Computed values

a-InGaZnO₄ (cooling rate 270 K/ps), Ga atom (bonded to 4 O; to 5 O without the defect; 3.66 Å from the defect) at an O vacancy (charge +2; the missing O was bonded to 1 In and 2 Zn; nearest metals Zn at 1.9 Å, Zn at 2.3 Å, In at 2.4 Å, Zn at 3.3 Å and In at 3.3 Å) by HSE06 on r2SCAN geometries (remark: such values missed their lab check; a learned potential made the glass) -> ⁷¹Ga C_Q 28.7 MHz